Simulation summary

formula  space group  case  theory  result
barium strontium manganese oxide (BaSrMnO₄)  I4mm, no. 107  Y-for-Sr substitution (Y_Sr), 1/4 substitution  r2SCAN  lattice constant a 3.867 Å; lattice constant c 12.92 Å; mean distance from the doped site to its 9 nearest neighbours 2.528 Å; change in volume per atom 0.591 %
lanthanum copper aluminum silicide (La₃CuAl₃Si₂)  P31m, no. 157  -  r2SCAN  lattice constant a 7.240 Å; lattice constant c 4.391 Å